Computed values

When Pd$_5$Au$_2$Cu in No. 139 is calculated with r2SCAN meta-GGA, the DOS near E$_F$ (about ±0.4 eV) is 0.959 states/eV per atom.
We ran HSE06 hybrid DFT on Mg4Bi3 in I-43d and found that its DOS near E$_F$ (about ±0.4 eV) is 0.464 states/eV per atom.
When As at the Mo position ($\mathrm{As_{Mo}}$) in A15 Mo$_3$Al in No. 223 (1 of 24 replaced) is calculated with r2SCAN meta-GGA, the DOS near E$_F$ (about ±0.4 eV) is 0.491 states/eV per atom.
We ran HSE03 on Zr$_3$Ti$_2$N$_5$ in No. 12 and found that its DOS near E$_F$ (about ±0.4 eV) is 0.320 states/eV per atom.
When Mg$_3$Y$_2$Cu in No. 166 is calculated with SOGGA11, the DOS near E$_F$ (about ±0.4 eV) is 0.962 states/eV per atom.
We ran GGA-PBEsol on Mo at the W position ($\mathrm{Mo_{W}}$) in HfWRuC in No. 187 (1 of 8 replaced) and found that its DOS near E$_F$ (about ±0.4 eV) is 0.541 states/eV per atom.
When Se substituting for Ag (5-fold site) in Ag6SiSO8 in I41/amd (1 in 12) is calculated with HISS (remark: doubtful), the computed maximum bandgap in the neighbourhood of the Fermi energy is 1.613 eV.
We ran r2SCAN meta-GGA on a (010)-oriented surface of ScZrGa$_4$ in No. 44 (9.8 Å thick layer) and found that its DOS near E$_F$ (about ±0.2 eV) is 0.410 states/eV per atom.
When a (010)-oriented surface of Au$_2$ZnAl$_2$ in No. 59 (6.5 Å thick layer) is calculated with r2SCAN meta-GGA, the average nearest-neighbour interatomic distance is 2.574 Å, the z$_{max}$ − z$_{min}$ of the slab's atomic positions is 4.949 Å and the shortest nearest-neighbor distance is 2.527 Å.
When a (010)-oriented surface of Sc$_3$Ru$_2$Co in No. 65 (13.3 Å thick layer) is calculated with BEEF-vdW (remark: doubtful: it includes the strain energy of another functional's geometry), the surface energy σ is 1.96 J m-2.
We ran r²SCAN+D3(BJ) on an atomically thin sheet of InGa$_2$Te$_3$ in No. 12 (thickness of 2 layers) and found that its CBM depth below vacuum is 3.69 eV.
We ran HSE06 hybrid DFT on a (11$\bar{2}$0)-oriented surface of In$_3$AlAs$_2$Sb$_2$ in No. 156 (6.6 Å thick layer) and found that its computed minimum direct energy gap is 1.316 eV.
When Cd3HgS3Se in Cm is calculated with GGA-PBEsol, the computed minimum direct energy gap is 0.418 eV.
When a neutral missing As atom ($\mathrm{v_{As}}$) in MgAs$_2$O$_6$ in No. 162 (27-site supercell) is calculated with WC, the computed maximum bandgap in the neighbourhood of the Fermi energy is 2.434 eV and the computed ε(lowest unoccupied) − ε(highest occupied) is 0.000 eV.
We ran HSE06 hybrid DFT on Pd at the Au position ($\mathrm{Pd_{Au}}$) in CaMg$_2$Au$_2$ in No. 10 (1 of 12 replaced) and found that its energy of substitution is -0.33 eV.
We ran MS-B86bl on a neutral Ga-on-Zr antisite ($\mathrm{Ga_{Zr}}$) (6-fold site) in Zr$_4$GaC$_3$ in No. 194 (48-site supercell) and found that its DOS near E$_F$ (about ±0.4 eV) is 0.239 states/eV per atom.
When Mg$_3$La$_3$Ir$_2$Au in No. 189 is calculated with HISS, the DOS near E$_F$ (about ±0.2 eV) is 0.557 states/eV per atom.
When Sc4CBiPb in Cmcm is calculated with PET-OMat-S (machine-learned potential), the K$_0$ is 71 GPa.
We ran SCAN+rVV10 on Ba2SrCa in P4mm and found that its DOS near E$_F$ (about ±0.4 eV) is 1.318 states/eV per atom.
When Cu$_2$Rh$_2$Al$_7$ in No. 12 is calculated with GGA-PBEsol, the heat of formation is -0.50 eV per atom.
We ran vdW-DF3-opt2 on MoOI$_4$ in No. 87 and found that its DOS near E$_F$ (about ±0.4 eV) is 0.572 states/eV per atom.
When a neutral missing Ta atom ($\mathrm{v_{Ta}}$) in Ta$_2$MoCo$_9$ in No. 164 (36-site supercell) is calculated with AM05, the DOS near E$_F$ (about ±0.4 eV) is 1.312 states/eV per atom.
We ran r2SCAN meta-GGA on a neutral F interstitial in Sc5In3N8 in Cmmm (32-atom cell, from the pure elements) and found that its formation energy is 1.41 eV.
We ran MACE-MPA-0 (machine-learned potential) on La$_2$Au$_4$Ag$_3$ in No. 69 and found that its G$_{VRH}$ is 15.32 GPa, its E$_{VRH}$ is 42.99 GPa, its isotropic Poisson ratio (VRH) is 0.403, its isotropic aggregate V$_P$ is 2.857 km s⁻¹, its transverse elastic wave velocity in the polycrystal is 1.150 km s⁻¹ and its elastic-constant Debye temperature T$_D$ is 138.1 K.